Within HSE06 hybrid DFT, SrEr2Te4 [R-3m] (remark: 4f levels left out) is found to have a theoretical VBM–CBM gap of 1.67 eV.